crystal	symmetry	theory	calculated band gap in one spin channel [eV]
Rb$_{4}$Np$_{3}$O$_{10}$	I4/mmm, tetragonal	hybrid DFT (HSE06)	3.52